Computed values

harmonic transition-state theory on rev-vdW-DF2 gives Ti(CH3)Cl3* → Ti(CH3)Cl2* + Cl* on Si-terminated C54-TiSi2(111) (8.8 preadsorbed Si/nm²) (1.36 nm² cell) (remark: this method missed its lab check on clean surfaces' barriers; may be too fast, as any rise to the separated fragments isn't counted) a 200 °C forward rate constant, log10(k/s⁻¹) of 8.3, a 300 °C forward rate constant, log10(k/s⁻¹) of 9.1, a 400 °C forward rate constant, log10(k/s⁻¹) of 9.6 and a base-10 logarithm of the reactive sticking coefficient at 300 °C of -3.8. r2SCAN on HSE06 geometries gives Ti on the Si site next to P on the Si site (Ti_Si–P_Si) in 4H-SiC (4H polytype, charge 0, spin 1/2, on the quasi-cubic site of Si and the quasi-cubic site of Si, about C1 symmetry, nucleus: Si with 4 C at 1.87 to 1.90 Å, 3.03 Å from the atom with the most spin) (remark: the isotropic part lacks core polarization) a ²⁹Si isotropic hyperfine coupling constant of -26.6 MHz and an A_dip(²⁹Si) (A∥ = A_iso + 2A_dip) of -0.81 MHz.